Simulation summary

Q: What does HSE06 give for strontium peroxide (SrO2) (space group Immm)?
A: The calculated band gap with SOC is 4.25 eV.

Task: estimate the r²SCAN result for HfCa2O4 (space group Pbca).
Answer: total magnetic moment per atom 0.00 μB per atom

Q: What does Boltzmann equation in the hybrid HSE06, with Au's mass set to 79 give for AuLaO3 (space group Pbcm) (temperature: 300, mass of: Au, mass: 79.0)?
A: The average κL at 300 K (HSE06 BTE, one element's mass modified) is 6.18 W m-1 K-1, the phonon thermal conductivity κph in the best heat-conducting direction at 300 K from HSE06 Boltzmann transport, with the mass of one atomic species altered is 8.21 W m-1 K-1, the HSE06 Boltzmann-transport lattice thermal conductivity κl along the poorest-conducting direction at 300 K after mass substitution on one element is 4.79 W m-1 K-1, the ratio of maximum to minimum directional lattice thermal conductivity at 300 K from the Boltzmann transport equation with HSE06 and a modified atomic mass for one element is 1.71, the directionally averaged lattice thermal conductivity of the isotopically pure crystal at 300 K from the Boltzmann transport equation using HSE06, with an altered atomic mass for one element is 6.19 W m-1 K-1 and the phonon ⟨Γ/ω⟩ at 300 K (HSE06, BTE, modified mass for one element) is 1.99 %.

Q: What does r²SCAN+rVV10 give for the (221) surface of Cs2HgAsI6 (space group Fm-3m)?
A: The surface energy γ is 0.20 J/m².

Q: What does r²SCAN give for Cd2Ge2AsP3 (space group C2)?
A: The mass density is 4.83 g/cm^3, the ΔE vs. competing phases is 3 meV atom⁻¹ and the cohesive energy per atom is 3.03 eV/atom.

Q: What does HSE06 give for AuCuS (space group Cmcm)?
A: The average volume per atom is 21.4 Å^3/atom.

Task: estimate the HSE06 result for Ti5CaO11 (space group Pnma).
Answer: formation energy from the elements -3.24 eV/atom

Task: estimate the r²SCAN result for GaPd3Y4 (space group Pmm2).
Answer: formation energy from the elements -0.86 eV/atom

Q: What does r²SCAN give for antifluorite Mg2Sn (space group Fm-3m)?
A: The calculated minimum direct energy gap is 2.02 eV.
As measured, it has a smallest direct gap of 1.2 eV.

Q: What does HSEsol give for PbLa2Br2 (space group P-3m1)?
A: The total magnetic moment per atom is 0.00 μB per atom.

Q: What does strained cells' levels (r²SCAN, without spin-orbit coupling) give for ZnAg2SiTe4 (space group I-4)?
A: The electron deformation potential is 5.7 eV.

Task: estimate the r²SCAN result for Co2MnLu2 (space group Immm).
Answer: modulus of rigidity 39 GPa and Young's modulus 103 GPa